Crystal	Case	Method	Remark	Result
bare W(110)	reaction Mo(PhEt)2 → C16H19Mo* + H* (by C-H scission; Mo(PhEt)2 = bis(ethylbenzene)molybdenum) at a full inhibitor layer of aniline (bound by aniline → C6H6N* + ½ H2; 2.7 per nm²), less one molecule per cell,, 1.48 nm² cell, gas at 10 Pa	transition-state theory on optB88-vdW//r2SCAN+rVV10	not checked against measurements; a structure isn't fully relaxed; with estimated vibrations	log10 of the reaction probability at 250 °C 0.0
amorphous SiO2 with 4.1 OH per nm²	reaction O-H* + Mn(iPr-amd)2 → O-Mn(iPr-amd)* + HiPr-amd (Mn(iPr-amd)2 = bis(N,N'-diisopropylacetamidinato)manganese), 1.45 nm² cell, gas at 10 Pa	transition-state theory on r2SCAN+rVV10	this method missed its lab check on sticking probabilities; an upper limit; no saddle was found; one patch of a glass that a learned potential made; the slab has a lower form	log10 of the reaction probability at 250 °C 0.0
clean TiN(100)	reaction [C5HF6O2]* + MoO2Cl2 → Cl* + [C5HF6O2]MoO2Cl* at a full inhibitor layer of hexafluoroacetylacetone (enol) (bound by Hhfac → C5HO2F6* + ½ H2; 2.8 per nm²), less one molecule per cell,, 1.78 nm² surface unit cell, gas-phase pressure of 10 Pa	transition-state theory on r2SCAN+rVV10	not checked against measurements; from a constrained structure, not a true saddle; its electronic state is in doubt; no saddle was found; with estimated vibrations	log10 of the reaction probability at 400 °C 0.0
amino-functionalized HfO2(001) (monoclinic phase, μ-NH2 coverage 3.8/nm², μ-OH coverage 3.8/nm²)	reaction O-H* + HfCl4 → O-HfCl3* + HCl at a full inhibitor layer of butanethiol (bound by BuSH + NH2* → C4H9S* + NH3; 3.8 per nm²), less one molecule per cell,, 1.06 nm² surface unit cell, gas-phase pressure of 10 Pa	transition-state theory on optB88-vdW//r2SCAN+rVV10	not checked against measurements; no saddle was found; the products lie above the transition state; the slab has a lower form; with estimated vibrations	log10 of the reaction probability at 250 °C 0.0
a-Al2O3 slab with 7.2 surface OH per nm²	reaction O-H* + SiMe2Cl2 → O-SiMe2Cl* + HCl (SiMe2Cl2 = dichlorodimethylsilane), 1.11 nm² surface unit cell, gas-phase pressure of 10 Pa	transition-state theory on ωB97M-V//r2SCAN+rVV10	r2SCAN+rVV10 missed its lab check on sticking probabilities; a lower path may exist; an adduct forms first, over the path's highest saddle; one patch of a glass that a learned potential made; the slab has a lower form	log10 of the reaction probability at 250 °C -3.4
clean copper (110) surface	reaction MoO2Cl2 → MoO2Cl* + Cl* at a full inhibitor layer of aniline (bound by aniline → C6H6N* + ½ H2; 3.7 per nm²), less one molecule per cell,, 1.08 nm² surface unit cell, gas-phase pressure of 10 Pa	transition-state theory on rev-vdW-DF2//r2SCAN+rVV10	not checked against measurements; an upper limit; with estimated vibrations	log10 of the reaction probability at 400 °C -0.7
bare Pt(111)	reaction [C4H9O3P]H* + Hf(NMe2)4 → [C4H9O3P]Hf(NMe2)3* + HNMe2 (Hf(NMe2)4 = tetrakis(dimethylamido)hafnium) at a full inhibitor layer of butylphosphonic acid (bound by BuPO3H2 → PC4H10O3* + ½ H2; 4.8 per nm²), 1.67 nm² cell, gas at 10 Pa	transition-state theory on rev-vdW-DF2//r2SCAN+rVV10	not checked against measurements; an upper limit; with estimated vibrations	log10 of the reaction probability at 250 °C 0.0
rutile SnO2(110) bearing 4.7 on-top (terminal) OH and 4.7 bridging OH per square nanometre	reaction O-H* + HfCp(NMe2)3 → O-Hf(C5H5)(NMe2)2* + HNMe2 (HfCp(NMe2)3 = (cyclopentadienyl)tris(dimethylamido)hafnium), 1.29 nm² surface unit cell, gas-phase pressure of 10 Pa	transition-state theory on r2SCAN+rVV10	this method missed its lab check on sticking probabilities; an upper limit; no saddle was found; sensitive to the slab's thickness	log10 of the reaction probability at 250 °C 0.0
clean NiAl(110)	reaction Ru(EtCp)2 → C14H17Ru* + H* (by C-H scission; Ru(EtCp)2 = bis(ethylcyclopentadienyl)ruthenium) at a full inhibitor layer of butanethiol (bound by BuSH → C4H9S* + ½ H2; 6.5 per nm²), 0.92 nm² surface unit cell, gas-phase pressure of 10 Pa	transition-state theory on r2SCAN+rVV10	not checked against measurements; a surface atom is drawn up, over an unknown barrier; an inhibitor lifts off the surface, over an unknown barrier; from a constrained structure, not a true saddle; includes a rearrangement of the surface; its electronic state is in doubt; with estimated vibrations	log10 of the reaction probability at 250 °C -31.5
clean β-Mo2N-type tetragonal W2N(001)	reaction Ru(EtCp)2 → C14H17Ru* + H* (by C-H scission, on the surface's metal atoms; Ru(EtCp)2 = bis(ethylcyclopentadienyl)ruthenium), 1.46 nm² surface unit cell, gas-phase pressure of 10 Pa	transition-state theory on r2SCAN+rVV10	this method missed its lab check on sticking probabilities; crowded by its periodic images; the slab has a lower form	log10 of the reaction probability at 250 °C 0.0
AlN(0001), with NH2 on three in four of the top Al atoms and NH3 on the rest, carrying the product of Ru(PhEt)(Et-chd) → Ru(PhEt)* + Et-chd	reaction Ru(PhEt)* + H2 → Ru(H2)* + PhEt (with the co-reactant's H-H bond parted), 1.00 nm² surface unit cell, gas-phase pressure of 10 Pa	transition-state theory on rev-vdW-DF2//r2SCAN+rVV10	not checked against measurements; a higher saddle may lie on the way; a lower path may exist; the polar slab has an unscreened field; the precursor's own reaction is doubtful	log10 of the reaction probability at 250 °C -9.5
clean rhodium (111) surface	reaction MoO2Cl2 → MoO2Cl* + Cl* at a full inhibitor layer of (dimethylamino)trimethylsilane (bound by SiMe3(NMe2) → SiC5H14N* + ½ H2; 2.0 per nm²), less one molecule per cell,, 0.99 nm² surface unit cell, gas-phase pressure of 10 Pa	transition-state theory on r2SCAN+rVV10	not checked against measurements; an upper limit; r2SCAN+rVV10's magnetism here may be an artefact; with estimated vibrations	log10 of the reaction probability at 400 °C 0.0